{"formula": "NbOTe", "sg": "Pmn2₁", "xc": "PBEsol", "density of states N(E) averaged over approximately E_F ± 0.2 eV [states/eV per atom]": 0.627}